First-principles data

compound & system & functional & remark & result \\
\hline
Cl-covered Si(001)-2×1 & reaction H2(g) + Cl* → H* + HCl(g) (exchange with a surface group; the two bonds swap partners) at a surface Si atom, 2.36 nm² cell & transition-state theory on rev-vdW-DF2//r2SCAN+rVV10 & not checked against measurements & log10(rate/s⁻¹) per free site from the gas at 1 Torr, 400 °C -10.2; log10(rate/s⁻¹) per free site from the gas at 1 Torr, 600 °C -6.9; log10(rate/s⁻¹) per free site from the gas at 1 Torr, 800 °C -4.8; log10(rate/s⁻¹) per free site from the gas at 1 Torr, 1000 °C -3.3 \\
α-cristobalite SiO2(101) surface with a single-silanol density of 4.9 nm⁻² & reaction O-AlMe(OiPr)* + NH3 → O-Al(NH2)(OiPr)* + CH4 (co-reactant's ligand exchange; following O-H* + AlMe2(OiPr) → O-AlMe(OiPr)* + CH4; the grafted Al is bonded to one O and one OH of the surface), 1.63 nm² cell & transition-state theory on HSE06-D3(BJ)//r2SCAN+rVV10 & r2SCAN+rVV10 missed its lab check on barriers & log10(rate/s⁻¹) per free site from the gas at 1 Torr, 200 °C -5.6; log10(rate/s⁻¹) per free site from the gas at 1 Torr, 300 °C -4.2; log10(rate/s⁻¹) per free site from the gas at 1 Torr, 400 °C -3.1; log10 of the rate coefficient in s⁻¹ for crossing the barrier out of the adsorbed state at 100 °C -8.1; log10 of the rate coefficient in s⁻¹ for crossing the barrier out of the adsorbed state at 200 °C -3.6; log10 of the rate coefficient in s⁻¹ for crossing the barrier out of the adsorbed state at 300 °C -0.7 \\